formula & space group & system & functional & remark & result \\
\hline
NiZrF6 & Fm-3m & biaxial ε∥ = +0.75%, (001) plane & AM05 & - & largest spin moment on one atom 1.705 μB; energy relative to the unstrained cell 1.368 meV/atom; mean in-plane stress, positive in tension 1.707 GPa \\
MnSe & R-3m & - & N12 & - & largest spin moment on one atom 3.905 μB \\
stannite Ag2CoSnS4 & - & - & DFT-r2SCAN & - & largest spin moment on one atom 2.370 μB \\
NaPVO4 & I-4 & - & DFT-r2SCAN & - & largest spin moment on one atom 2.304 μB \\
CsLiMnTe2 & I-4m2 & (001) in-plane biaxial strain of +1.6%, no out-of-plane cell relaxation & HSEsol & not the ground state & largest spin moment on one atom 4.633 μB; energy relative to the unstrained cell 2.699 meV/atom; mean in-plane stress, positive in tension 0.819 GPa \\
MnAlPb & Pnma & - & DFT-HSE06 & - & largest spin moment on one atom 4.319 μB \\
NaMgCuF6 & P312 & - & r2SCAN+SOC & - & largest spin moment on one atom 1.153 μB; largest orbital moment on one atom, in size 0.071 μB \\
Cs2SrMnI2Br4 & I4/mmm & - & vdW-DF-cx & - & largest spin moment on one atom 4.562 μB \\
Rb2MnI4 & I4/mmm & - & rMS-RPBEl & - & largest spin moment on one atom 4.439 μB \\
AcCuF6 & C2/m & P = 10 GPa & PBEsol+SOC & - & largest spin moment on one atom 1.068 μB; largest orbital moment on one atom, in size 0.093 μB \\
CoGa2Se4 & I-42m & biaxial ε∥ = +1.5%, (001) plane & r2SCAN+rVV10 & - & largest spin moment on one atom 2.378 μB; energy relative to the unstrained cell 2.625 meV/atom; mean in-plane stress, positive in tension 1.177 GPa \\
NaFePb2O6 & R3 & - & r2SCAN+rVV10 & - & largest spin moment on one atom 2.232 μB \\
GdSbO4 & P2/c & - & PBEsol+SOC & - & largest spin moment on one atom 6.739 μB; largest orbital moment on one atom, in size 0.017 μB \\
CuAuF4 & C2/m & - & r2SCAN+D3(BJ) & doubtful: two programs disagree under rVV10 & largest spin moment on one atom 0.684 μB; energy of mixing from AuF2 and CuF2 in the Cmce structure -0.161 meV/atom \\
FeCuC5N6O & I4mm & biaxial ε∥ = +2.4%, (001) plane & r2SCAN+rVV10 & - & largest spin moment on one atom 0.746 μB; energy relative to the unstrained cell 11.47 meV/atom; mean in-plane stress, positive in tension 3.705 GPa \\
Rb4RuO4 & C2/m & - & r2SCAN+rVV10 & - & largest spin moment on one atom 1.123 μB \\